Computed values

With HSE06, we obtain for N on O's site next to a vacancy of O in α-quartz SiO2 in P3221 (in its lowest form at each charge) (remark: not checked against measurements) a change in defect formation energy at -1.5% volumetric strain under hydrostatic deformation, charge state -1, Fermi level at the VBM of -7 meV, a change in defect formation energy at +1.5% volumetric strain under hydrostatic deformation, charge state -1, Fermi level at the VBM of 5 meV, a formation enthalpy change of the defect in charge state -1 with -2% equibiaxial strain in the (001) plane, Fermi energy at the valence-band edge of 8 meV, a formation enthalpy change of the defect in charge state -1 with +2% equibiaxial strain in the (001) plane, Fermi energy at the valence-band edge of -14 meV, a formation enthalpy change of the defect in charge state -1 with uniaxial loading along [100] to -1% strain, preferred orientation, Fermi energy at the valence-band edge of -30 meV and a formation enthalpy change of the defect in charge state -1 with uniaxial loading along [100] to +1% strain, preferred orientation, Fermi energy at the valence-band edge of -42 meV.

With HSE06, we obtain for F on O's site next to Si on In's site in bixbyite In2O3 in Ia-3 (in its lowest form at each charge) (remark: not checked against measurements) a change in defect formation energy at -1.5% volumetric strain under hydrostatic deformation, charge state +2, Fermi level at the VBM of -103 meV, a change in defect formation energy at +1.5% volumetric strain under hydrostatic deformation, charge state +2, Fermi level at the VBM of 86 meV, a formation energy relative to the unstrained crystal at -2% biaxial strain in the (001) plane, most stable orientation, defect charge +2, Fermi energy at the valence band edge of -152 meV, a formation energy relative to the unstrained crystal at +2% biaxial strain in the (001) plane, most stable orientation, defect charge +2, Fermi energy at the valence band edge of 63 meV, a formation enthalpy change of the defect in charge state +2 with uniaxial loading along [110] to -1% strain, preferred orientation, Fermi energy at the valence-band edge of -58 meV and a formation enthalpy change of the defect in charge state +2 with uniaxial loading along [110] to +1% strain, preferred orientation, Fermi energy at the valence-band edge of -1 meV.